Simulation summary

DFT (r2SCAN) predicts that Mg3Ru2IrSn3 [P-62m] has a resistivity times mean free path along worst axis of 22.9 ×10⁻¹⁶ Ω m².

DFT (r2SCAN) gives ScTa₅Ru₆ [Cmmm] a resistivity times mean free path along worst axis of 13.3 ×10⁻¹⁶ Ω m² and a spin polarisation of current of 16 %.

DFT (r2SCAN) gives La₂Sn₅ [Cmmm] a resistivity times mean free path along worst axis of 43.1 ×10⁻¹⁶ Ω m².

DFT (r2SCAN) gives PrMn₂Si₂ [I4/mmm] a resistivity times mean free path along worst axis of 25.9 ×10⁻¹⁶ Ω m².

DFT (r2SCAN) gives Ca₅Ga₄ [C2/m] a resistivity times mean free path along worst axis of 45.6 ×10⁻¹⁶ Ω m².

DFT (r2SCAN) predicts that Mg₄HfIn₇ [P3̄m1] has a resistivity times mean free path along worst axis of 28.9 ×10⁻¹⁶ Ω m².

DFT (r2SCAN) predicts that Zr₄SiTe₂ [I4/mcm] has a resistivity times mean free path along worst axis of 52.7 ×10⁻¹⁶ Ω m².

DFT (r2SCAN) predicts that Sc₂HfRu₃ [P4/mmm] has a resistivity times mean free path along worst axis of 9.32 ×10⁻¹⁶ Ω m².

DFT (r2SCAN) gives Th2MgRuTl [P21/m] a resistivity times mean free path along worst axis of 46.5 ×10⁻¹⁶ Ω m².

DFT (r2SCAN) predicts that Sc₂Ni₂Pt [P4/mbm] has a resistivity times mean free path along worst axis of 13.9 ×10⁻¹⁶ Ω m².

DFT (r2SCAN) predicts that Hf₄FeSi [P4/mcc] has a resistivity times mean free path along worst axis of 36.1 ×10⁻¹⁶ Ω m² and a spin polarisation of current of 16 %.

DFT (r2SCAN) gives LaAu₄Al₈Ge [I4/mmm] a resistivity times mean free path along worst axis of 36.5 ×10⁻¹⁶ Ω m².